Crystal; System; Method; Remark; Result
amorphous HfO₂ with 6.7 OH/nm²; reaction PCl3 → PCl2* + Cl*, 1.19 nm² cell; optB88-vdW//r²SCAN+rVV10; "r2SCAN+rVV10 missed its lab check on barriers; an unconfirmed saddle; one patch of a glass that a learned potential made; other bonds change too"; "activation barrier (from the adsorbed state) 0.39 eV; transition-state energy (relative to the separated reactants) -0.49 eV"
H-terminated Si(001)-(2×1) under −1.5% in-plane strain; "reaction Si3H8(g) + H* → SiH3* + Si2H6(g) (exchange with a surface group; the molecule's Si atom gives one of its own H atoms to the leaving group, and takes the surface's) at a surface Si atom, 2.29 nm² cell"; HSE06-D3(BJ)//r²SCAN+rVV10; "not checked against measurements; a higher saddle may lie on the way"; "activation barrier (from the adsorbed state) 1.99 eV; transition-state energy (relative to the separated reactants) 1.35 eV; reverse barrier (from the adsorbed products) 2.12 eV; overall barrier (largest rise from any state to a later one, desorption included) 1.99 eV"
amorphous SiO₂ with an OH coverage of 4.1 nm⁻²; etch step (*O)2Si(OH)2 + HCl(g) → (*O)2SiCl(OH) + H2O(g) (HCl replacing OH), at a site where one Si atom starts bonded to O at 1.60, O at 1.63, O at 1.64, O at 1.64 Å, 1.45 nm² cell; r²SCAN+rVV10; "this method missed its lab check on barriers; one patch of a glass that a learned potential made; one site of one small amorphous model; the surface is metastable, as it has a lower form"; "activation barrier (from the adsorbed state) 0.82 eV; transition-state energy (relative to the separated reactants) 0.49 eV; reverse barrier (from the adsorbed products) 0.32 eV"
(011̄2) face of α-AlF₃ after addition of one AlF₃ formula unit; ligand transfer F* + SiCl2(CH3)2 → Cl* + SiFCl(CH3)2, which hands Cl to the added Al atom (originally bonded to 5 F), 1.92 nm² cell; HSE06-D3(BJ)//r²SCAN+rVV10; "r2SCAN+rVV10 missed its lab check on barriers; the barrier may be largely the molecule's release from another site"; "activation barrier (from the adsorbed state) 1.66 eV; transition-state energy (relative to the separated reactants) 0.75 eV; reverse barrier (from the adsorbed products) 2.23 eV; overall barrier (largest rise from any state to a later one, desorption included) 1.66 eV"
amorphous Al₂O₃ with 7.2 OH/nm²; "reaction O-H* + Mo(PhEt)2 → O-Mo(PhEt)(PhEt·H)* (Mo(PhEt)2 = bis(ethylbenzene)molybdenum) at a full inhibitor layer of bis(dimethylamino)dimethylsilane (bound by SiMe2(NMe2)2 + H* → SiC4H12N* + C2H7N; 1.8 per nm²), less one molecule per cell,, 1.11 nm² cell"; rev-vdW-DF2//r²SCAN+rVV10; "not checked against measurements; an unconfirmed saddle; crowded by its periodic images; one patch of a glass that a learned potential made; the slab has a lower form"; activation barrier (from the adsorbed state) 1.63 eV
clean (0001) facet of Ru; "reaction Ru(tmm)(CO)3 → C7H5O3Ru* + H* (by C-H scission; Ru(tmm)(CO)3 = tricarbonyl(trimethylenemethane)ruthenium), 1.01 nm² cell"; r²SCAN+rVV10; "this method missed its lab check on barriers; the adsorbed molecule has a nearly broken bond"; activation barrier (from the adsorbed state) 0.54 eV
clean (110) facet of Mo; "reaction MoCl5 → MoCl4* + Cl* at a full inhibitor layer of imidazole (bound by imidazole → C3H3N2* + ½ H2; 5.9 per nm²), 1.54 nm² cell"; r²SCAN+rVV10; "not checked against measurements; the adsorbed precursor is ionized, so this holds only at about one per cell"; activation barrier (from the adsorbed state) 1.74 eV
amorphous Ta₂O₅ with 4.7 OH/nm²; reaction O-H* + MoOCl4 → O-MoCl4(OH)*, 1.27 nm² cell; ωB97M-V//r²SCAN+rVV10; "r2SCAN+rVV10 missed its lab check on barriers; includes a surface proton's move; one patch of a glass that a learned potential made; the slab has a lower form"; activation barrier (from the adsorbed state) 1.08 eV
Si(001)-(2×1):H surface, apart from the reacting sites; "reaction Si2H6(g) → SiH3* + SiH3* (dissociative adsorption; SiH3 goes to the Sb atom and SiH3 to the Si atom) at the two atoms of one dimer (bare Si and bare Sb), 2.36 nm² cell"; HSE06-D3(BJ)//r²SCAN+rVV10 with a ωB97M-V cluster correction; "r2SCAN+rVV10 missed its lab check on barriers; other bonds change too; the surface rearranged as it relaxed"; "activation barrier (from the start of the path) 0.93 eV; transition-state energy (relative to the separated reactants) 0.59 eV; reverse barrier 0.96 eV; overall barrier (largest rise from any state to a later one) 0.93 eV"
amorphous SiBCN with 8% H (modelled as Si28B24N54C8H10); reaction B-N + HF → B-F + H-N of one molecule with one B-N bond, at one 1.46 Å bond picked as typical, with the attacked B bonded to 3 N, and the leaving N to 1 B and 2 Si at angles of 81° and 83° to the bond; PBE0-D3(BJ) on r²SCAN+rVV10 geometries; "barely checked against measurements; the glass is a bond-switching model; this glass's gap and easiest reactions may be those of defects; probably about 0.2 eV too low, to judge by coupled cluster on molecules; the highest of 2 saddles; next to no barrier is left with zero-point energy; a higher saddle may lie on the way"; activation barrier (from the molecule's lowest state beside the bond) 0.03 eV
Si(001)-(2×1):H surface, apart from the reacting sites; "reaction Si2H6(g) → SiH3* + SiH3* (dissociative adsorption; SiH3 goes to the P atom and SiH3 to the Si atom) at the two atoms of one dimer (bare Si and bare P), 2.36 nm² cell"; HSE06-D3(BJ)//r²SCAN+rVV10; r2SCAN+rVV10 missed its lab check on barriers; "activation barrier (from the adsorbed state) 0.58 eV; transition-state energy (relative to the separated reactants) -0.04 eV; overall barrier (largest rise from any state to a later one) 0.58 eV"
β-Si3N4(0001) with 6.0 Si-H and 6.0 NH per nm²; reaction Si-H* + aniline → Si-NHPh* + H2, 1.50 nm² cell; HSE06-D3(BJ)//r²SCAN+rVV10; r2SCAN+rVV10 missed its lab check on barriers; "activation barrier (from the adsorbed state) 2.38 eV; transition-state energy (relative to the separated reactants) 1.63 eV"
4H-polytype SiC(0001) otherwise covered by H; "reaction C2H2(g) → C2H2* (addition to dangling bonds; one C atom bonds to the bare site) at a bare Si atom, a neighbouring Si bears H, 0.98 nm² cell"; rev-vdW-DF2//r²SCAN+rVV10; r2SCAN+rVV10 missed its lab check on barriers; "activation barrier (from the adsorbed state) 0.05 eV; transition-state energy (relative to the separated reactants) -0.11 eV; reverse barrier 1.02 eV; overall barrier (largest rise from any state to a later one) 0.05 eV"
AlN(101̄0) surface terminated by one NH₂ per top-layer Al and one H per top-layer N; reaction N-H* + AlMe2(OiPr) → N-AlMe(OiPr)* + CH4 (first ligand exchange), 0.93 nm² cell; RPBE//r²SCAN+rVV10; "r2SCAN+rVV10 missed its lab check on barriers; a higher saddle may lie on the way; other bonds change too"; "activation barrier (from the adsorbed state) 0.95 eV; transition-state energy (relative to the separated reactants) 0.79 eV; reverse barrier (from the adsorbed products) 2.02 eV"
H-terminated Ge(111); "reaction SnCl4(g) + H* → SnCl3* + HCl(g) (exchange with a surface group; the two bonds swap partners) at a surface Ge atom, 1.25 nm² cell"; rev-vdW-DF2//r²SCAN+rVV10; "not checked against measurements; a lower path may exist"; "activation barrier (from the adsorbed state) 1.33 eV; transition-state energy (relative to the separated reactants) 1.00 eV; reverse barrier (from the adsorbed products) 1.80 eV; overall barrier (largest rise from any state to a later one, desorption included) 1.33 eV"
amorphous TiO₂ with 4.1 OH/nm²; reaction Hf(MeCp)2Me2 → Hf(MeCp)2Me* + Me* (Hf(MeCp)2Me2 = dimethylbis(methylcyclopentadienyl)hafnium), 1.46 nm² cell; rev-vdW-DF2//r²SCAN+rVV10; "r2SCAN+rVV10 missed its lab check on barriers; a lower path may exist; one patch of a glass that a learned potential made; the saddle may be that of another motion"; "activation barrier (from the adsorbed state) 0.68 eV; transition-state energy (relative to the separated reactants) -0.36 eV; largest barrier from a minimum on the path itself 0.90 eV"
Cu₂O(100) with 5.6 bridging OH/nm² (model of native copper oxide); "reaction Ru(tmm)(CO)3 → C7H5O3Ru* + H* (by C-H scission; Ru(tmm)(CO)3 = tricarbonyl(trimethylenemethane)ruthenium), 1.43 nm² cell"; optB88-vdW//r²SCAN+rVV10; "r2SCAN+rVV10 missed its lab check on barriers; a lower path may exist"; "activation barrier (from the adsorbed state) 1.59 eV; transition-state energy (relative to the separated reactants) 0.85 eV"
fluorinated β-Ga2O3(010), with 11.6 F per nm²; "ligand transfer F* + AlCl(CH3)2 → CH3* + AlFCl(CH3), which hands CH3 to a top Ga atom (originally bonded to 3 F and 2 O; already with 1 CH3 in place of as many F), 1.37 nm² cell"; r²SCAN+rVV10; "this method missed its lab check on barriers; a higher saddle may lie on the way; a lower path may exist; the barrier may be largely the molecule's release from another site; the surface is metastable, as it has a lower form"; "activation barrier (from the adsorbed state) 2.00 eV; transition-state energy (relative to the separated reactants) -0.20 eV; reverse barrier (from the adsorbed products) 0.57 eV"
β-ZrF₄(100) surface; ligand transfer F* + SiCl4 → Cl* + SiFCl3, which hands Cl to a top Zr atom (originally bonded to 6 F), 1.54 nm² cell; HSE06-D3(BJ)//r²SCAN+rVV10; r2SCAN+rVV10 missed its lab check on barriers; "activation barrier (from the adsorbed state) 0.88 eV; transition-state energy (relative to the separated reactants) 0.33 eV; reverse barrier (from the adsorbed products) 0.98 eV; overall barrier (largest rise from any state to a later one, desorption included) 0.88 eV"
TiN (100), bare; "reaction Mo(PhEt)2 → Mo(PhEt)* + PhEt* (Mo(PhEt)2 = bis(ethylbenzene)molybdenum) at a full inhibitor layer of aniline (bound by aniline → C6H6N* + ½ H2; 4.5 per nm²), 1.78 nm² cell"; rev-vdW-DF2//r²SCAN+rVV10; "not checked against measurements; a surface atom is drawn up, over an unknown barrier; from a constrained structure, not a true saddle; its electronic state is in doubt"; activation barrier (from the adsorbed state) 5.62 eV
clean (111) facet of Cu; "reaction HfCp(NMe2)3 → C11H22HfN3* + H* (by C-H scission; HfCp(NMe2)3 = (cyclopentadienyl)tris(dimethylamido)hafnium), 0.88 nm² cell"; rev-vdW-DF2//r²SCAN+rVV10; "r2SCAN+rVV10 missed its lab check on barriers; crowded by its periodic images"; activation barrier (from the adsorbed state) 0.46 eV
Si0.5Ge0.5(100)-(2×1), with one H on each dimer atom; reaction Si-H* + SiH4 → Si-SiH3* + H2, 1.22 nm² cell; r²SCAN+rVV10; "this method missed its lab check on barriers; one random arrangement of the alloy; other bonds change too"; "activation barrier (from the adsorbed state) 2.30 eV; transition-state energy (relative to the separated reactants) 2.10 eV"
unpassivated Rh(111) surface; reaction MoCl5 → MoCl4* + Cl* (dissociative adsorption), 0.99 nm² cell; RPBE//r²SCAN+rVV10; "r2SCAN+rVV10 missed its lab check on barriers; its electronic state is in doubt; r2SCAN+rVV10's magnetism here may be an artefact"; "activation barrier (from the adsorbed state) 0.12 eV; transition-state energy (relative to the separated reactants) -1.95 eV; reverse barrier 0.30 eV"
hydroxylated monoclinic ZrO₂(001) with 7.5×10¹⁴ cm⁻² bridging OH groups; "reaction O-H* + O-Hf(NEtMe)3* → (O)2Hf(NEtMe)2* + HNEtMe (later ligand exchange; following O-H* + Hf(NEtMe)4 → O-Hf(NEtMe)3* + HNEtMe; the grafted Hf is bonded to two O and one OH of the surface), 1.07 nm² cell"; RPBE//r²SCAN+rVV10; r2SCAN+rVV10 missed its lab check on barriers; "activation barrier 0.25 eV; reverse barrier (from the adsorbed products) 1.18 eV; overall barrier (largest rise from any state to a later one, desorption included) 0.25 eV"